Relaxed structures from a DFT study of interstitial O near the interface of amorphous Al2O3 on amorphous SiO2

They can include metastable forms and reference structures, such as a clean host or a free molecule. Learned potentials proposed many of the starting structures, and made any amorphous part.

A periodic cell (Al52O149Si35, charge -1, net moment 1 μB), relaxed in r2SCAN:
236
Lattice="11 0 0 0 11 0 0 0 24.3453" pbc="T T T"
Al 2.343 8.464 0.047
Al 5.321 1.007 0.109
Al 2.439 2.902 0.117
O 2.843 6.343 0.202
O 0.978 1.948 0.329
Si 7.093 7.438 0.263
O 4.148 8.734 0.325
Si 8.856 5.174 0.41
O 4.015 2.144 0.456
Al 5.941 4.824 0.562
O 2.345 10.323 0.586
Al 0.821 0.215 0.757
Al 10.457 2.811 0.831
O 7.599 4.362 1.102
O 9.396 1.524 1.169
O 6.013 6.549 1.152
Al 9.812 7.765 1.263
O 8.059 8.316 1.27
Al 3.801 10.02 1.617
O 5.101 0.208 1.714
O 2.578 3.664 1.746
O 9.496 6.044 1.651
O 1.826 8.027 1.691
Al 2.333 6.34 1.927
O 5.385 4.056 2.012
Al 4.113 2.917 2.147
O 10.863 3.534 2.385
O 0.565 10.852 2.502
Al 8.479 1.27 2.582
O 10.469 8.522 2.639
O 7.462 10.842 2.782
O 1.137 5.529 2.901
Al 5.378 6.807 2.899
O 5.75 8.495 2.881
Al 7.381 9.098 2.884
Al 1.196 9.18 2.906
Al 7.084 4.11 2.971
Al 10.27 5.141 2.99
O 7.049 2.275 3.081
Al 5.893 0.87 3.247
Al 1.462 3.675 3.178
O 3.632 6.456 3.175
O 3.015 9.891 3.176
O 4.367 1.986 3.612
O 8.713 4.381 3.665
O 6.274 5.576 3.833
Al 0.291 0.858 3.931
O 1.615 1.986 3.87
O 9.582 1.375 3.971
O 8.341 8.4 4.151
O 10.153 6.26 4.323
O 2.7 4.067 4.411
Al 10.121 7.989 4.396
O 0.917 8.553 4.55
Al 3.814 10.316 4.683
O 5.504 10.847 4.66
Al 2.994 5.744 4.773
Al 3.111 2.347 4.981
Al 9.093 5.205 5.345
Al 9.421 2.399 5.414
O 10.878 3.363 5.401
O 0.216 10.904 5.476
O 2.941 0.554 5.599
O 3.493 8.848 5.609
Al 6.162 5.912 5.671
O 4.368 5.614 5.789
O 7.887 6.34 5.83
O 5.926 7.726 5.878
Al 7.805 8.19 5.922
Al 1.835 8.336 5.995
O 7.979 10.116 6.037
O 8.388 3.655 6.063
O 2.002 6.594 6.124
Al 6.496 0.059 6.194
O 9.793 8.311 6.274
Al 9.652 10.483 6.48
Al 1.564 0.153 6.617
O 6.542 1.7 6.579
O 3.513 2.951 6.67
O 10.265 5.53 6.731
O 9.504 1.291 6.763
Al 4.719 8.558 6.833
Al 10.977 3.989 7.019
O 6.105 4.595 6.993
Al 7.121 3.183 7.154
O 5.581 10.029 7.226
Al 4.362 4.511 7.262
O 1.671 9.518 7.38
O 1.27 1.476 7.72
O 1.56 4.248 7.676
Al 9.876 6.95 7.704
O 7.367 8.018 7.712
Al 1.911 5.945 7.845
Al 2.528 2.812 8.243
O 10.152 10.555 8.21
O 3.6 5.848 8.344
Al 10.517 1.381 8.358
O 10.144 3.175 8.387
O 0.559 6.95 8.47
O 4.017 8.695 8.473
O 8.681 5.754 8.713
O 9.186 8.114 8.941
O 7.377 3.309 8.958
O 4.29 3.573 8.957
Al 2.481 9.363 9.013
Al 5.834 9.572 8.961
Al 8.973 4.133 9.329
Al 7.705 7.145 9.322
Al 9.06 9.778 9.342
O 7.423 10.419 9.317
O 5.124 0.068 9.706
Al 5.848 3.64 9.841
O 1.963 2.738 9.942
O 6.197 8.044 9.89
O 2.472 10.852 9.959
O 10.859 1.101 10.217
Al 3.759 5.356 10.153
O 1.811 5.458 10.195
Al 0.729 6.888 10.254
O 1.954 8.211 10.339
O 5.633 5.278 10.416
Al 6.714 0.631 10.514
Al 1.631 1.245 10.811
O 9.769 4.197 10.89
O 8.311 1.272 10.968
O 9.598 9.954 10.961
O 5.932 2.397 11.122
O 7.835 6.739 11.1
Al 4.08 10.801 11.093
O 4.035 6.849 11.193
Si 9.688 0.507 11.277
Al 1.567 3.968 11.282
Al 5.917 6.953 11.297
O 10.428 7.257 11.278
O 3.364 4.135 11.703
Si 2.976 7.982 11.665
O 3.719 9.332 11.926
O 5.859 10.898 11.947
O 3.136 0.977 12.046
Si 9.082 7.088 12.124
O 1.006 2.392 12.211
O 7.611 3.967 12.276
Si 9.182 4.325 12.394
Si 6.458 2.939 12.616
O 0.946 4.964 12.614
O 10.212 0.713 12.791
O 2.049 7.393 12.837
O 6.053 7.662 12.908
O 9.253 5.779 13.065
O 8.61 8.263 13.141
Si 10.852 2.093 13.348
Si 3.737 4.009 13.296
O 9.793 3.273 13.431
O 5.34 3.843 13.366
Si 6.117 0.215 13.51
O 6.872 1.667 13.537
Si 1.683 5.982 13.586
Si 3.267 1.085 13.681
Si 7.137 8.381 13.843
O 3.145 2.664 14.016
O 3.104 5.287 14.072
O 4.666 0.462 14.186
O 6.9 9.985 14.16
O 2.127 0.199 14.404
O 0.729 6.378 14.814
O 0.247 1.846 14.892
O 7.149 7.722 15.329
Si 1.102 0.662 15.571
O 0.21 10.45 16.121
Si 0.009 6.525 16.227
O 10.408 8.018 16.435
O 9.795 5.474 16.469
O 1.945 1.27 16.791
Si 6.884 7.825 16.905
Si 10.701 9.39 17.23
O 5.418 7.217 17.253
O 1.125 6.25 17.357
O 7.049 9.407 17.376
O 8.161 1.181 17.606
O 1.642 3.681 17.71
O 7.824 6.748 17.67
Si 8.866 5.528 17.801
O 3.164 8.182 17.851
O 8.221 4.016 17.966
O 9.432 9.963 18.03
Si 1.875 2.15 18.122
Si 7.956 10.586 18.094
Si 1.849 5.174 18.294
O 3.423 5.582 18.278
Si 4.21 7.016 18.276
O 0.753 9.1 18.407
Si 8.028 2.52 18.587
O 3.281 2.004 18.919
Si 2.252 8.967 18.917
O 0.743 1.523 19.133
O 9.783 6.02 19.051
O 2.852 10.435 19.096
O 6.532 2.305 19.208
O 7.306 10.795 19.581
O 1.136 5.173 19.762
O 4.679 7.222 19.832
Si 3.361 0.717 19.905
O 9.068 2.408 19.854
Si 6.363 0.993 20.169
O 4.866 0.452 20.303
Si 10.693 5.67 20.344
O 2.321 8.138 20.311
Si 0.77 1.278 20.755
Si 3.634 7.524 21.047
O 2.329 0.981 21.15
O 9.724 4.641 21.134
Si 9.658 3.058 21.233
O 10.789 0.126 21.291
O 0.206 2.614 21.453
O 0.022 6.756 21.459
O 6.698 1.448 21.649
O 3.31 6.214 21.918
O 4.305 8.633 22.01
O 9.909 8.906 22.114
O 8.785 2.622 22.514
Si 0.019 7.844 22.639
Si 10.014 10.444 22.56
O 8.528 0.035 22.8
Si 7.737 1.439 22.868
O 1.522 8.378 22.901
O 2.442 4.076 23.234
Si 3.38 5.375 23.299
Si 5.03 9.166 23.324
O 5.118 10.739 23.322
O 6.441 8.387 23.513
O 4.918 4.923 23.563
O 7.99 6.275 23.875
O 10.792 10.493 23.955
O 10.519 7.385 24.105
O 6.859 1.733 24.186
O 9.969 4.199 24.217

A periodic cell (Al52O149Si35, charge -2), relaxed in r2SCAN:
236
Lattice="11 0 0 0 11 0 0 0 24.3453" pbc="T T T"
Al 2.36 8.58 0.113
Al 5.375 0.878 0.199
Al 2.515 2.768 0.157
O 2.917 6.053 0.262
Si 7.147 7.307 0.252
O 1.036 1.847 0.411
O 4.192 8.554 0.361
O 4.09 2.038 0.544
Si 8.912 5.049 0.456
Al 5.988 4.677 0.568
O 2.527 10.262 0.736
Al 0.996 0.121 0.876
Al 10.503 2.698 0.903
O 6.053 6.426 1.12
O 9.402 1.448 1.229
O 7.644 4.267 1.16
Al 9.842 7.673 1.292
O 8.067 8.201 1.295
O 9.586 5.934 1.677
O 1.797 7.901 1.662
O 5.216 0.071 1.793
O 2.59 3.525 1.778
Al 2.332 6.218 1.903
Al 4.159 9.647 1.892
O 5.396 4.013 2.06
Al 4.148 2.842 2.22
O 10.873 3.466 2.442
Al 8.48 1.223 2.64
O 0.651 10.708 2.579
O 10.485 8.41 2.686
O 5.643 8.465 2.692
Al 5.368 6.696 2.811
Al 7.349 9.029 2.873
O 7.528 10.76 2.891
Al 7.102 4.053 3.017
O 1.192 5.426 2.986
Al 1.278 9.02 3.004
O 7.036 2.211 3.066
Al 10.281 5.056 3.103
O 3.656 6.353 3.114
Al 1.485 3.566 3.203
O 3.089 9.592 3.304
Al 5.904 0.787 3.379
O 4.387 1.861 3.652
O 8.706 4.322 3.74
O 6.31 5.598 3.824
Al 0.257 0.711 3.963
O 9.608 1.363 4.004
O 1.522 1.909 3.991
O 8.252 8.25 4.133
O 2.813 3.88 4.36
Al 10.12 7.901 4.413
O 10.169 6.161 4.459
O 0.9 8.452 4.644
O 5.465 10.534 4.582
Al 2.988 5.598 4.678
Al 3.805 10.005 4.891
Al 3.111 2.17 4.971
Al 9.456 2.32 5.492
Al 9.104 5.088 5.488
O 0.144 10.804 5.492
O 2.946 0.421 5.572
O 10.758 3.502 5.579
O 4.388 5.414 5.686
Al 6.149 5.847 5.696
O 3.398 8.589 5.844
O 1.974 6.314 5.9
O 7.867 6.252 5.873
Al 7.763 8.04 5.913
O 6.51 1.527 5.963
O 8.369 3.511 6.149
Al 6.399 10.836 6.138
Al 1.693 8.101 6.195
O 9.764 8.321 6.212
O 7.856 9.864 6.161
O 5.966 7.588 6.265
Al 9.567 10.275 6.536
Al 1.526 0.122 6.561
O 9.432 1.112 6.762
O 3.438 2.794 6.761
O 6.14 4.395 6.847
Al 6.981 2.852 6.949
Al 4.414 4.285 7.07
O 9.977 5.551 7.075
O 5.317 9.924 7.104
Al 4.532 8.235 7.192
Al 10.799 4.04 7.261
O 1.667 9.673 7.451
O 1.111 1.421 7.669
O 1.486 4.303 7.68
Al 10.169 7.202 7.726
O 0.925 7.425 7.743
Al 2.013 6.022 7.763
O 3.732 6.675 7.928
Al 2.228 2.756 8.156
O 9.807 10.288 8.303
Al 10.364 1.102 8.355
O 10.101 2.95 8.512
O 8.591 7.806 8.494
O 6.655 2.667 8.655
O 3.962 9.047 8.817
O 7.129 10.952 8.804
O 4.356 4.311 8.862
Al 5.506 10.07 8.864
Al 2.306 9.536 9.102
Al 8.204 9.547 9.245
O 4.82 0.642 9.44
O 8.008 4.716 9.436
Al 6.184 4.221 9.533
O 10.388 6.387 9.508
Al 4.077 6.029 9.585
Al 8.605 6.376 9.632
O 2.151 5.756 9.69
O 6.467 8.78 9.744
Al 6.508 1.336 9.896
O 1.847 2.852 9.92
Al 9.058 3.365 9.867
O 2.293 0.043 10.016
O 5.879 5.964 9.95
O 10.745 0.943 10.207
O 8.347 1.76 10.406
O 1.859 8.322 10.42
Al 0.627 6.96 10.639
Al 1.925 4.397 10.841
O 8.797 10.122 10.813
Al 4.011 0.18 10.935
Al 1.462 1.368 10.917
O 6.048 3.118 11.003
O 4.165 7.193 10.984
Al 6.13 7.503 10.953
Si 9.35 0.581 11.053
O 9.952 4.012 11.214
O 8.078 7.056 11.167
O 5.861 0.439 11.559
Si 3.102 8.271 11.575
O 10.59 7.876 11.722
O 3.346 4.153 11.754
O 3.804 9.659 11.75
O 3.103 1.267 11.994
O 1.147 5.671 11.976
O 0.807 2.059 12.423
Si 9.224 7.372 12.35
O 9.508 0.918 12.618
Si 6.436 3.373 12.573
O 7.714 4.317 12.581
Si 9.318 4.418 12.649
O 6.099 8.043 12.619
O 2.398 7.733 12.938
O 9.529 5.944 13.082
Si 6.122 0.544 13.158
O 6.828 1.997 13.345
Si 3.681 4.121 13.315
Si 10.535 1.92 13.384
O 5.293 4.162 13.418
Si 1.751 6.323 13.394
O 8.6 8.368 13.442
Si 3.257 1.254 13.619
O 9.913 3.379 13.737
Si 7.032 8.695 13.722
O 6.931 10.322 13.812
O 4.703 0.624 13.944
O 2.905 5.368 14.013
O 3.166 2.795 14.111
O 2.206 0.319 14.412
O 0.649 6.55 14.55
O 10.807 1.244 14.831
O 6.691 8.051 15.179
Si 1.064 0.537 15.525
Si 0.042 6.544 16.038
O 0.656 10.144 16.208
O 9.902 5.426 16.359
O 10.366 7.969 16.424
O 1.628 1.46 16.703
Si 6.836 7.951 16.762
O 1.263 6.282 17.057
O 7.842 6.767 17.241
Si 10.802 9.28 17.257
O 7.187 9.481 17.27
O 5.452 7.373 17.369
O 8.198 1.269 17.522
Si 8.872 5.588 17.616
O 1.718 3.783 17.717
O 8.215 4.088 17.883
O 9.572 10.104 17.888
O 3.214 8.347 18.021
Si 8.068 10.665 17.982
Si 1.828 2.23 18.069
Si 1.875 5.309 18.174
O 3.442 5.716 18.256
Si 4.24 7.134 18.361
Si 8.048 2.587 18.521
O 0.678 8.858 18.549
O 3.296 1.901 18.679
O 9.68 6.184 18.909
Si 2.177 8.949 19.098
O 0.767 1.724 19.21
O 6.581 2.325 19.204
O 2.562 10.474 19.382
O 7.395 10.812 19.464
O 1.068 5.42 19.585
O 9.107 2.472 19.764
Si 3.357 0.788 19.853
O 4.711 7.196 19.922
O 4.883 0.413 20.086
Si 6.4 0.949 20.077
Si 10.619 5.843 20.201
O 2.326 8.041 20.426
Si 0.873 1.466 20.827
O 9.714 4.743 20.958
O 2.487 1.364 21.125
Si 3.649 7.428 21.137
Si 9.579 3.176 21.162
O 0.152 0.153 21.41
O 10.925 6.873 21.382
O 6.701 1.207 21.609
O 0.074 2.668 21.551
O 3.354 6.089 21.968
O 4.299 8.558 22.083
O 9.984 9.042 22.147
O 8.502 2.886 22.332
Si 0.005 7.874 22.648
Si 10.231 10.555 22.626
O 8.835 0.341 22.787
Si 7.736 1.522 22.795
O 1.537 8.289 22.987
O 2.546 3.868 23.204
Si 3.452 5.192 23.323
Si 5.072 9.042 23.385
O 5.2 10.609 23.404
O 5.01 4.758 23.535
O 6.492 8.255 23.503
O 8.052 6.138 23.898
O 6.85 1.709 24.125
O 10.43 7.367 24.067
O 10.951 10.443 24.052
O 9.996 4.049 24.241

A periodic cell (Al52O149Si35, charge +1, net moment 1 μB), relaxed in r2SCAN:
236
Lattice="11 0 0 0 11 0 0 0 24.3453" pbc="T T T"
Al 2.378 8.391 0.043
Al 5.329 0.985 0.119
Al 2.462 2.888 0.123
O 2.855 6.329 0.184
Si 7.101 7.412 0.248
O 1.015 1.92 0.363
Si 8.869 5.145 0.381
O 4.181 8.688 0.365
O 4.031 2.131 0.485
Al 5.962 4.801 0.533
O 2.37 10.274 0.599
Al 0.866 0.179 0.759
Al 10.486 2.777 0.815
O 7.618 4.335 1.098
O 9.414 1.512 1.187
O 6.026 6.524 1.151
Al 9.823 7.759 1.231
O 8.062 8.285 1.273
O 9.517 6.027 1.62
Al 3.82 9.993 1.617
O 5.113 0.188 1.739
O 1.839 7.97 1.691
O 2.593 3.666 1.772
Al 2.357 6.286 1.913
O 5.403 4.058 2.013
Al 4.135 2.908 2.153
O 10.876 3.504 2.388
O 0.597 10.81 2.508
Al 8.485 1.228 2.579
O 10.495 8.481 2.627
O 7.471 10.806 2.8
Al 7.076 4.078 2.934
Al 10.305 5.127 2.932
O 1.131 5.501 2.905
Al 5.386 6.756 2.884
Al 1.238 9.139 2.893
Al 7.395 9.059 2.877
O 5.779 8.434 2.963
O 7.075 2.254 3.098
Al 1.476 3.635 3.204
O 3.641 6.398 3.179
O 3.048 9.834 3.189
Al 5.904 0.844 3.262
O 4.393 1.988 3.629
O 8.725 4.407 3.623
Al 0.308 0.812 3.921
O 1.623 1.955 3.904
O 6.315 5.552 3.856
O 9.594 1.327 3.972
O 8.378 8.37 4.145
O 10.149 6.223 4.306
Al 10.161 7.98 4.37
O 2.682 4.047 4.459
O 0.948 8.51 4.547
Al 3.846 10.252 4.695
O 5.527 10.817 4.684
Al 2.997 5.727 4.798
Al 3.145 2.316 4.994
Al 9.115 5.12 5.329
Al 9.42 2.334 5.413
O 10.836 3.362 5.361
O 0.228 10.868 5.477
O 2.975 0.51 5.6
O 3.534 8.787 5.646
Al 6.196 5.895 5.696
O 4.401 5.618 5.775
O 7.946 6.303 5.837
Al 7.873 8.165 5.899
O 8.352 3.594 6
Al 1.853 8.3 6.01
O 6.038 7.676 6.109
O 8.009 10.066 6.061
Al 6.512 0.008 6.214
O 1.995 6.561 6.166
O 9.832 8.248 6.258
Al 9.683 10.467 6.479
Al 1.589 0.13 6.603
O 6.563 1.643 6.621
O 3.562 2.922 6.686
O 10.266 5.452 6.707
O 9.527 1.262 6.776
Al 4.722 8.511 6.912
Al 0.032 3.927 6.995
O 6.121 4.583 7.008
Al 7.116 3.149 7.147
Al 4.365 4.524 7.254
O 5.63 9.967 7.265
O 1.662 9.501 7.381
O 1.602 4.226 7.644
Al 9.872 6.878 7.637
O 1.277 1.463 7.694
O 7.708 7.998 7.821
Al 1.9 5.926 7.937
Al 2.555 2.789 8.242
O 10.124 10.517 8.227
O 3.635 5.902 8.308
Al 10.54 1.357 8.368
O 10.167 3.155 8.363
O 0.478 6.945 8.474
O 3.989 8.774 8.534
O 8.715 5.751 8.732
O 8.925 8.169 8.734
O 7.399 3.317 8.943
O 4.289 3.633 8.974
Al 2.426 9.395 9.043
Al 5.708 9.643 9.026
Al 9.007 4.097 9.323
Al 8.952 9.864 9.346
O 7.326 10.448 9.345
Al 7.565 6.96 9.382
O 5.058 0.175 9.715
Al 5.875 3.687 9.824
O 6.154 8.028 9.804
O 1.958 2.734 9.926
O 1.817 5.465 10.049
O 2.42 10.878 9.982
Al 3.787 5.366 10.106
O 10.846 1.103 10.211
O 5.691 5.362 10.326
Al 0.697 6.869 10.267
O 1.915 8.201 10.329
Al 6.666 0.711 10.531
Al 1.605 1.27 10.844
O 8.301 1.295 10.934
O 9.792 4.209 10.873
O 9.551 9.966 10.937
O 5.937 2.466 11.115
O 7.77 6.768 11.129
O 10.307 7.332 11.125
Al 4.042 10.862 11.114
Al 1.566 3.994 11.228
O 4.007 6.842 11.191
Si 9.668 0.524 11.272
Al 5.857 7.034 11.317
Si 2.957 8.002 11.646
O 3.357 4.179 11.655
O 3.751 9.331 11.839
O 5.821 10.971 11.953
O 3.081 0.99 12.083
Si 9.051 7.143 12.108
O 0.985 2.457 12.204
O 7.625 4.026 12.252
Si 9.201 4.366 12.379
O 0.93 5.118 12.444
Si 6.457 3.019 12.616
O 10.206 0.746 12.772
O 2.023 7.479 12.836
O 6.021 7.781 12.886
O 9.29 5.834 13.019
O 8.589 8.317 13.113
O 5.331 3.947 13.319
Si 3.722 4.065 13.262
Si 10.841 2.125 13.353
O 9.804 3.326 13.428
Si 6.108 0.288 13.519
O 6.859 1.744 13.527
Si 1.638 6.047 13.541
Si 3.253 1.133 13.72
Si 7.124 8.46 13.838
O 3.151 2.725 13.993
O 3.045 5.331 14.012
O 6.92 10.067 14.141
O 4.663 0.521 14.2
O 2.132 0.255 14.464
O 0.644 6.378 14.744
O 0.223 1.861 14.888
O 7.134 7.773 15.299
Si 1.067 0.687 15.611
O 0.195 10.443 16.108
Si 10.962 6.543 16.184
O 9.766 5.475 16.44
O 10.35 8.032 16.39
O 1.845 1.302 16.861
Si 6.877 7.873 16.884
O 5.4 7.306 17.226
Si 10.678 9.381 17.217
O 1.12 6.301 17.275
O 7.062 9.45 17.344
O 8.149 1.211 17.615
O 7.795 6.764 17.625
O 1.704 3.757 17.666
Si 8.833 5.543 17.772
O 3.212 8.355 17.911
O 8.188 4.038 17.972
O 9.436 9.991 18.031
Si 7.96 10.613 18.091
Si 1.872 2.241 18.154
Si 1.858 5.258 18.239
O 3.414 5.71 18.24
Si 4.215 7.13 18.277
O 0.723 9.033 18.384
Si 8.002 2.542 18.601
O 3.298 2.034 18.896
O 9.762 6.06 19.003
Si 2.2 9.02 18.972
O 0.743 1.749 19.239
O 6.515 2.306 19.243
O 2.615 10.531 19.27
O 7.307 10.795 19.579
O 1.136 5.247 19.703
O 4.697 7.267 19.839
Si 3.329 0.796 19.943
O 9.045 2.441 19.868
O 4.833 0.398 20.23
Si 6.33 0.965 20.158
Si 10.693 5.733 20.283
O 2.309 8.125 20.325
Si 0.798 1.391 20.835
Si 3.63 7.514 21.041
O 9.762 4.696 21.097
O 2.383 1.222 21.22
Si 9.573 3.131 21.247
O 10.975 0.086 21.302
O 10.995 6.837 21.391
O 0.049 2.572 21.642
O 6.603 1.359 21.675
O 3.31 6.185 21.895
O 4.271 8.598 22.059
O 9.891 8.968 22.131
O 8.535 2.858 22.458
Si 10.089 10.51 22.545
Si 0 7.873 22.609
O 8.669 0.247 22.728
Si 7.694 1.525 22.832
O 1.503 8.371 22.925
O 2.438 4.06 23.246
Si 3.385 5.353 23.272
Si 5.032 9.136 23.343
O 5.095 10.709 23.359
O 6.457 8.375 23.511
O 4.919 4.895 23.556
O 7.978 6.234 23.862
O 10.796 10.489 23.984
O 10.468 7.366 24.053
O 6.861 1.722 24.201
O 9.993 4.164 24.216

A periodic cell (Al52O149Si35, charge -1, net moment 1 μB), relaxed in r2SCAN:
236
Lattice="11 0 0 0 11 0 0 0 24.3453" pbc="T T T"
Al 5.353 0.903 0.139
Al 2.476 2.789 0.145
Al 2.375 8.347 0.083
O 2.846 6.216 0.201
Si 7.141 7.3 0.267
O 1.027 1.833 0.422
O 4.198 8.576 0.383
O 4.047 2.04 0.512
Si 8.905 5.034 0.454
Al 5.987 4.678 0.565
O 2.437 10.182 0.668
Al 0.927 0.086 0.822
Al 10.487 2.68 0.903
O 6.051 6.414 1.135
O 9.395 1.425 1.237
O 7.641 4.25 1.167
Al 9.844 7.649 1.28
O 8.083 8.182 1.299
O 5.154 0.073 1.732
O 9.582 5.914 1.679
O 1.8 7.869 1.703
Al 3.9 9.825 1.723
O 2.59 3.576 1.762
Al 2.336 6.188 1.925
O 5.401 3.989 2.048
Al 4.135 2.844 2.188
O 10.867 3.444 2.446
O 0.615 10.692 2.546
Al 8.469 1.191 2.64
O 10.488 8.378 2.682
Al 5.398 6.665 2.848
O 5.742 8.367 2.846
Al 7.374 8.986 2.882
O 7.495 10.732 2.859
Al 7.102 4.019 3.018
O 1.179 5.407 2.994
Al 1.243 9.008 2.987
O 7.025 2.178 3.069
Al 10.278 5.039 3.1
O 3.673 6.293 3.119
Al 1.48 3.555 3.199
Al 5.879 0.749 3.289
O 3.047 9.64 3.256
O 4.369 1.844 3.612
O 8.71 4.294 3.755
Al 0.25 0.7 3.935
O 6.311 5.524 3.86
O 9.591 1.329 4.015
O 1.529 1.884 3.959
O 8.316 8.273 4.161
O 2.802 3.857 4.374
Al 10.136 7.883 4.416
O 10.172 6.142 4.466
O 0.904 8.453 4.646
O 5.446 10.56 4.554
Al 3.019 5.567 4.691
Al 3.79 10.007 4.821
Al 3.112 2.15 4.948
Al 9.467 2.299 5.497
Al 9.101 5.076 5.484
O 0.147 10.804 5.486
O 2.952 0.413 5.561
O 10.79 3.451 5.594
O 4.408 5.364 5.721
Al 6.164 5.824 5.717
O 3.411 8.617 5.827
O 7.877 6.248 5.888
O 2.012 6.316 5.899
Al 7.774 8.034 5.901
O 6.534 1.508 6.053
Al 6.396 10.821 6.053
O 8.394 3.499 6.169
Al 1.71 8.096 6.186
O 9.781 8.313 6.239
O 7.861 9.862 6.189
O 5.978 7.582 6.271
Al 1.535 0.115 6.548
Al 9.586 10.263 6.521
O 9.439 1.097 6.786
O 3.454 2.766 6.784
O 6.177 4.389 6.918
Al 7.023 2.843 6.995
Al 4.447 4.235 7.092
O 9.988 5.532 7.072
O 5.367 9.942 7.108
Al 4.546 8.246 7.163
Al 10.813 4.026 7.259
O 1.666 9.675 7.459
O 1.119 1.405 7.674
O 1.501 4.302 7.685
Al 10.198 7.173 7.718
O 0.948 7.416 7.74
Al 2.045 6.02 7.758
O 3.75 6.711 7.929
Al 2.224 2.745 8.153
O 9.805 10.279 8.311
Al 10.391 1.11 8.362
O 10.117 2.943 8.527
O 8.639 7.789 8.535
O 6.701 2.631 8.705
O 3.971 9.072 8.806
Al 5.447 10.109 8.841
O 4.406 4.334 8.886
O 7.161 10.885 8.998
Al 2.307 9.543 9.108
Al 8.376 9.49 9.257
O 8.03 4.706 9.448
O 4.854 0.668 9.484
Al 6.219 4.25 9.516
O 10.427 6.355 9.511
Al 4.11 6.059 9.573
O 2.197 5.759 9.691
Al 8.652 6.351 9.661
O 6.505 8.854 9.714
O 1.872 2.854 9.922
Al 9.078 3.352 9.887
O 5.933 6.025 9.917
O 2.316 0.052 10.029
Al 6.479 1.431 10.067
O 10.763 0.94 10.216
O 1.892 8.319 10.419
O 8.363 1.75 10.456
Al 0.658 6.952 10.64
Al 1.961 4.402 10.845
O 8.855 10.107 10.838
Al 1.48 1.384 10.936
Al 4.008 0.189 10.967
O 6.069 3.137 11.025
O 4.214 7.212 10.985
Al 6.167 7.518 10.988
Si 9.386 0.579 11.091
O 9.952 4.028 11.226
O 8.093 7.09 11.165
O 5.868 0.474 11.613
Si 3.129 8.271 11.582
O 10.607 7.89 11.693
O 3.839 9.657 11.749
O 3.366 4.146 11.775
O 3.107 1.268 12.024
O 1.169 5.678 11.971
O 0.812 2.096 12.424
Si 9.251 7.403 12.354
Si 6.444 3.408 12.612
O 7.715 4.359 12.589
O 6.136 8.111 12.619
O 9.545 0.912 12.652
Si 9.323 4.44 12.661
O 2.423 7.731 12.936
O 9.541 5.97 13.073
Si 6.134 0.575 13.219
Si 3.681 4.128 13.341
Si 10.556 1.946 13.408
O 6.838 2.033 13.379
O 5.295 4.192 13.44
Si 1.755 6.331 13.403
O 8.635 8.41 13.436
Si 3.26 1.258 13.654
O 9.907 3.398 13.745
Si 7.071 8.732 13.746
O 6.965 10.359 13.847
O 4.71 0.636 13.984
O 2.9 5.373 14.028
O 3.175 2.8 14.135
O 2.2 0.314 14.416
O 0.641 6.573 14.537
O 10.839 1.299 14.859
O 6.726 8.059 15.178
Si 1.073 0.545 15.549
Si 0.025 6.556 16.029
O 0.623 10.16 16.21
O 9.882 5.436 16.329
O 10.345 7.98 16.41
O 1.686 1.442 16.718
Si 6.832 7.953 16.77
O 1.247 6.289 17.04
O 7.829 6.765 17.249
O 5.434 7.373 17.333
Si 10.778 9.283 17.259
O 7.166 9.482 17.283
O 8.185 1.261 17.515
Si 8.862 5.58 17.599
O 1.686 3.79 17.687
O 8.206 4.08 17.856
O 9.55 10.097 17.905
O 3.197 8.344 17.994
Si 8.049 10.666 17.995
Si 1.821 2.247 18.076
Si 1.866 5.313 18.152
O 3.435 5.713 18.227
Si 4.226 7.134 18.333
Si 8.026 2.586 18.505
O 0.663 8.847 18.538
O 3.278 1.957 18.727
O 9.683 6.164 18.886
Si 2.167 8.962 19.069
O 0.739 1.734 19.195
O 6.547 2.329 19.166
O 2.541 10.498 19.309
O 7.372 10.828 19.475
O 1.076 5.428 19.571
O 9.072 2.473 19.759
Si 3.328 0.791 19.851
O 4.702 7.205 19.894
O 4.853 0.406 20.075
Si 6.361 0.967 20.059
Si 10.621 5.837 20.18
O 2.331 8.085 20.416
Si 0.826 1.432 20.805
O 9.731 4.733 20.947
O 2.434 1.313 21.132
Si 3.644 7.438 21.11
Si 9.563 3.171 21.152
O 0.073 0.115 21.339
O 10.91 6.878 21.353
O 6.632 1.277 21.59
O 0.043 2.628 21.556
O 3.329 6.091 21.927
O 4.3 8.521 22.105
O 9.914 9.012 22.14
O 8.483 2.904 22.327
Si 10.97 7.868 22.626
Si 10.154 10.54 22.57
O 8.759 0.335 22.722
Si 7.697 1.546 22.76
O 1.497 8.291 22.961
O 2.469 3.945 23.244
Si 3.402 5.248 23.309
Si 5.072 9.042 23.391
O 5.174 10.612 23.374
O 6.493 8.262 23.527
O 4.939 4.793 23.582
O 8.032 6.12 23.904
O 10.866 10.468 23.998
O 6.827 1.737 24.106
O 10.427 7.339 24.056
O 9.99 4.032 24.244
